Simulation summary

## ReSSe (space group P-3m1, No. 164)
DFT-LDA results
electronic density of states near the Fermi level (within about 0.2 eV): 0.627 states/eV per atom

## ordered NbAs0.25P0.75 (space group C2, No. 5), +1.5% biaxial strain parallel to (010)
DFT (PBEsol) results
remark: doubtful
electronic density of states near the Fermi level (within about 0.2 eV): 0.123 states/eV per atom

## Mn3BN3 (space group P4/mmm)
rVV10 results
electronic density of states near the Fermi level (within about 0.2 eV): 0.640 states/eV per atom
spin polarization around the Fermi energy: 4.40 %
maximum local spin moment: 2.840 μ_B

## Rb2Sn2O5 (space group P4/mmm, No. 123)
DFT (PBEsol) results
electronic density of states near the Fermi level (within about 0.2 eV): 0.091 states/eV per atom
Voigt–Reuss–Hill shear modulus: 37.04 GPa
E_Hill: 96.75 GPa
single-crystal elastic constant C11: 152.7 GPa
single-crystal elastic constant C12: 124.9 GPa
single-crystal elastic constant C13: 37.29 GPa